First-principles data

1. zinc-blende InP in F-43m, N on P's site next to P on In's site, charge +1, spin 1/2, about C3v symmetry: PBEsol on HSE06 geometries (remark: this charge is never the stable one) net spin on all the In atoms 0.02 electrons, net spin on all the N atoms 0.66 electrons, net spin on all the P atoms 0.32 electrons